Computed values

gas-phase dissociative ionization e⁻ + RuMeF2 → RuF2 + CH3⁺ + 2 e⁻
functional: CCSD(T)//ωB97X-D3(BJ)
remark: not checked against measurements
E_th (thermochemical, 0 K): 11.80 eV

gas-phase dissociative electron attachment e⁻ + InMe2(NMe2) → InMe(NMe2)⁻ + CH3
functional: CCSD(T)//ωB97X-D3(BJ)
remark: not checked against measurements
E_th (thermochemical, 0 K): 1.08 eV